Calculated properties

## gaseous bis(acetylacetonato)nickel (Ni(acac)2), C atom (bonded to O and 2 C; one of 4 alike), isolated-molecule calculation
r2SCAN ΔSCF on r2SCAN+rVV10 geometries results
remark: its lab check passed, but lacked some of these elements
core-level C 1s binding energy (from the vacuum level, calibrated to one measured line): 291.89 eV
core-level C 1s binding-energy shift (relative to C bonded to 4 H in gaseous CH4): 1.05 eV
initial-state part of the C 1s shift (relative to C bonded to 4 H in gaseous CH4): 2.76 eV
final-state (screening) part of the C 1s shift (relative to C bonded to 4 H in gaseous CH4): -1.71 eV

## SiO2 on Si(001) under 1.5% biaxial tension, Si atom (bonded to 4 Si at 2.35 to 2.37 Å; 2.6 Å from the defect's centre; 8.7 Å into the Si from the interface) at interstitial H (charge -1; 8.8 Å into the Si from the interface) in a stack
HSE06 results
remark: one small model of the interface
intrinsic-atomic-orbital (IAO) charge of Si (ground state): -0.03 e

## pseudomorphic Ir on Ta(100)
RPBE results
remark: the same calculation in r2SCAN+rVV10 missed its lab check on wetting
energy per atom to add monolayer 1 from the unstrained bulk metal (negative if it wets): -1.36 eV
energy per atom to add monolayer 2 from the unstrained bulk metal: 0.93 eV
energy per atom to add monolayer 3 from the unstrained bulk metal: 0.36 eV
change in surface energy from the first monolayer, against the bulk metal: -1.95 J/m²
binding energy per atom of the first monolayer against free atoms (positive if bound): 7.89 eV
energy per atom to bury the first monolayer under the substrate's top layer: 0.58 eV

## hydroxylated monoclinic ZrO₂(-111) facet bearing 4.5 bridging OH groups per square nanometer, reaction Zr(NMe2)4 → Zr(NMe2)3* + NMe2* (Zr(NMe2)4 = tetrakis(dimethylamido)zirconium) at a full inhibitor layer of (dimethylamino)trimethylsilane (bound by SiMe3(NMe2) + H* → SiC3H9* + C2H7N; 3.0 per nm²), in-plane cell area 1.33 nm², pressure of the gas 10 Pa
transition-state theory on optB88-vdW//r2SCAN+rVV10 results
remark: not checked against measurements; a higher saddle may lie on the way; from a constrained structure, not a true saddle; other bonds change too; with estimated vibrations
log10 of the net rate per site in s⁻¹, ignoring competing reactions (150 °C): -41.9
log10 of the net rate per site in s⁻¹, ignoring competing reactions (250 °C): -35.4
log10 of the net rate per site in s⁻¹, ignoring competing reactions (350 °C): -31.1

## F-covered α-cristobalite SiO₂(101) (4.9 F atoms/nm²), recoil ejection of F from the surface, kick 25° from the outward normal at a random open azimuth to the F atom, which has 1 F-Si bond to the surface and is outermost, 1.63 nm² cell at 0 K, one trajectory after a recoil of 8.116 eV
r2SCAN molecular dynamics results
rise of the F (at 7.41 fs): 0.56 Å
rise of the F (at 15.56 fs): 1.04 Å
rise of the F (at 26.57 fs): 1.51 Å
rise of the F (at 43.82 fs): 2.06 Å
rise of the F (at 61.56 fs): 2.52 Å

## amorphous Al₂O₃ with a surface fluorine density of 7.2 nm⁻², F atom (bonded to C; one of 2 alike) of intact adsorbed CHF3, areal coverage of 0.90 per square nanometer
HSE06 ΔSCF on r2SCAN+rVV10 geometries results
remark: its lab check passed, but had no case like this; one small patch, and a learned potential made the glass; the surface is metastable, as it has a lower form
core-level F 1s binding energy (from the vacuum level of the adsorbate-free surface, calibrated to one measured line): 695.31 eV

## solid W(C4H7)(C5H5)(CO)2 (C4H7 has SMILES C=C([CH2-])C), molecular crystal, space group P21/c, Z = 4 in the primitive cell, hypothetical structure based on the Cr analogue
PBE0-D4//rev-vdW-DF2 results
remark: the same calculation in rev-vdW-DF2 missed its lab check on differences between like compounds
static sublimation energy (no vibrations): 97.6 kJ/mol
sublimation enthalpy at 298 K (estimated as the static energy minus 2RT): 92.7 kJ/mol
D4 dispersion part of the static sublimation energy: 89.5 kJ/mol

## reaction Sb(SH)₂(g) → Sb(SH)(g) + SH(g)
B2GP-PLYP-D3(BJ)//ωB97X-D3(BJ) results
remark: not checked against measurements
bond dissociation energy at 0 K: 2.43 eV

## W adatom on Cu(110)
transition-state theory on PBEsol with r2SCAN+rVV10's prefactor results
remark: the same calculation in r2SCAN+rVV10 missed its lab check on barriers; the adatom is metastable, as it's lower once it enters or rearranges the surface; functionals disagree on its spin; the prefactor is assumed, and may be tenfold off
rate per path of hopping in the easiest direction (25 °C): 5.3e+10 s⁻¹
rate per path of hopping in the easiest direction (100 °C): 1.2e+11 s⁻¹

## the gas-phase protolysis Pt(CH3)3Cp + HCl → Pt(CH3)2CpCl + CH4
ωB97M-V//ωB97X-D3(BJ) results
remark: this method missed its lab check on transition metals' reaction enthalpies
reaction enthalpy at 298 K: -70.3 kJ/mol
Gibbs energy of reaction at 100 °C and 1 bar: -61.8 kJ/mol
Gibbs energy of reaction at 200 °C and 1 bar: -59.6 kJ/mol
Gibbs energy of reaction at 300 °C and 1 bar: -57.4 kJ/mol
Gibbs energy of reaction at 400 °C and 1 bar: -55.0 kJ/mol

## perovskite (SrTiO₃)_4 containing 1 substitutional Zr at Ti positions, (111) film clamped to the lattice of SrRuO3, space group P1, pseudocubic axes a ≤ b ≤ c
PBEsol results
remark: the same calculation in PBEsol on the r2SCAN+rVV10 structure missed its lab check; for one orientation of the dopants
optical permittivity along a: 5.68
optical permittivity along b: 5.69
optical permittivity along c: 5.56

## Kr–Nb pair (neutral atoms, isolated), state: lowest found, energy reference: free atoms
scalar-relativistic Hartree-Fock results
remark: not checked against measurements
interaction energy (0.3 Å apart): 9282.2 eV
interaction energy (0.35 Å apart): 6189.5 eV
interaction energy (0.4 Å apart): 4328.2 eV
interaction energy (0.45 Å apart): 3165.2 eV
interaction energy (0.5 Å apart): 2277.8 eV
interaction energy (0.6 Å apart): 1228.2 eV

## the reaction SiH2OC(CF3)(CHC(CF3)(O))* → hfac* + SiH2* on Ir(111), hfac: hexafluoroacetylacetonate
harmonic transition-state theory on r2SCAN+rVV10//rev-vdW-DF2 results
remark: the same calculation in rev-vdW-DF2 missed its lab check on barriers; a pose with a barely broken bond is lower; further bonds break past the saddle
log10 of the forward rate constant in s⁻¹ (200 °C): 5.6
log10 of the forward rate constant in s⁻¹ (300 °C): 6.9
log10 of the forward rate constant in s⁻¹ (400 °C): 7.9

## dissociation of adsorbed Ti(CH₂)Cl₃ into adsorbed TiCl₃ and CH₂ on the Al-terminated Al₃Ti(110) surface
RPBE//rev-vdW-DF2 results
remark: this method puts whole depositions too far uphill
reaction energy (each species adsorbed separately): 0.06 eV

## step H₂O* + Br* → HBr* + OH* on the Si-terminated (112) facet of the tetragonal phase of MoSi₂
optB88-vdW//rev-vdW-DF2 results
remark: not checked against measurements
reaction energy (each species adsorbed separately): 0.31 eV

## (2×1) Si(100) with H on every dimer atom, one each, etch step (*Si)2(*SiH)SiF + HF(g) → (*Si)2SiF2 + *SiH2 (HF breaking the Si-Si dimer bond), lateral cell area of 1.18 nm²
ωB97M-V//r2SCAN+rVV10 results
remark: r2SCAN+rVV10 missed its lab check on barriers
activation barrier (from the adsorbed state): 1.61 eV
transition-state energy (relative to the separated reactants): 1.23 eV
reverse barrier: 2.87 eV